Simulation summary

cobalt disilicide (CoSi2) [Fm-3m], free-standing 3.07 nm thick (111) film, 30 atomic layers, both faces Si-terminated and cut 0.77 Å above the next Co layer, with 8.2 F atoms/nm² adsorbed in an ordered layer on the top face, 300 K, current along [10-1], by projection on atomic spheres
functional: r²SCAN
fraction of the ballistic conductance carried by surface states (more than 75% of their weight within 5 Å of the surface): 3 %